With r²SCAN, we obtain for low-density amorphous InGaZnO4 (mass density 5.53 g/cm³) containing an H_i defect (H sitting 1.53 Å from the Ga it is bonded to, first O neighbour of H at 2.35 Å, defect in the -1 charge state) (remark: a learned potential made the glass; this method's wavenumbers just missed their lab check) a highest harmonic wavenumber of H of 2060 cm⁻¹ and a Bader charge on H of -0.38 e.